DFT results

Formula	Case	Functional	Remark	Quadrupole coupling C_Q of ⁶⁷Zn [MHz]	Field-gradient asymmetry η
amorphous InGaZnO₄ quenched at 3 K/ps	Zn atom (neighbours O at 1.88, 1.91, 2.08 and 2.39 Å; nearest metal Zn at 3.08 Å; 2.67 Å from the defect) at interstitial H (charge +1; as a hydroxyl; nearest metals Zn at 2.6 Å, Ga at 2.6 Å, Zn at 2.7 Å, In at 2.8 Å and In at 3.2 Å)	DFT-r2SCAN	such values missed their lab check; a learned potential made the glass; includes a lasting rearrangement of the glass; the sign means little, as η is near 1	43.7	0.87